Computed values

Q: What does PBEsol give for AuInSe4 (gold indium selenide) (No. 12)?
A: The lowest zone-center optical phonon frequency (negative if imaginary) is -118.4 cm⁻¹.

Q: What does PET-OMAD-S (machine-learned potential) give for Pt5Pb (Cmmm) (on the lattice of Pt5Ga)?
A: The lowest zone-center optical phonon frequency (negative if imaginary) is 104.6 cm⁻¹.

Task: estimate the r2SCAN result for In2Ga2PSb3 (P3m1).
Answer: lowest zone-center optical phonon frequency (negative if imaginary) 29.47 cm⁻¹

Q: What does Stillinger-Weber (force field) give for Hg2Zn3S2Te3 (No. 160) (+0.5% isotropic strain within the (10-10) plane)?
A: The lowest zone-center optical phonon frequency (negative if imaginary) is 29.50 cm⁻¹.

Q: What does PBEsol give for HfMoC (hafnium molybdenum carbide) (No. 157)?
A: The lowest zone-center optical phonon frequency (negative if imaginary) is 97.34 cm⁻¹.

Q: What does r2SCAN give for Cd2Hg2ZnSe5 (cadmium mercury zinc selenide) (No. 160)?
A: The lowest zone-center optical phonon frequency (negative if imaginary) is 17.28 cm⁻¹.

Q: What does r2SCAN+D3(BJ)-ATM give for cubic BZO (No. 221) (under +4.5% shear between [110] and [001])?
A: The lowest zone-center optical phonon frequency (negative if imaginary) is 88.35 cm⁻¹, the average high-frequency dielectric constant is 4.492 and the long-wavelength index of refraction (isotropic average) is 2.119.
Experimentally, unstrained BaZrO3 (Pm-3m) has an electronic permittivity of 4.

Q: What does HSE06 give for hcp aluminum (No. 194)?
A: The lowest zone-center optical phonon frequency (negative if imaginary) is 142.6 cm⁻¹.